Simulation summary

When Cl adsorbed on clean Pd(110), coverage 1.2 nm⁻² (simulation cell with a 0.86 nm² cross-section parallel to the surface) is calculated with r2SCAN+rVV10 (remark: from a provisional projection; its electronic state is in doubt; r2SCAN+rVV10's magnetism here may be an artefact), the mean Cl-Pd ICOHP for added Cl bonded to 2 Pd is -1.86 eV and the average covalent bond order ICOBI between Cl and Pd for newly added Cl bonded to 2 Pd is 0.28.